First-principles data

According to DFT-LDA, SrCa<sub>2</sub>Sb<sub>2</sub> [P-3m1, no. 164] (remark: without LO-TO splitting) has an ω<sub>max</sub>(Γ) of 197 cm^-1.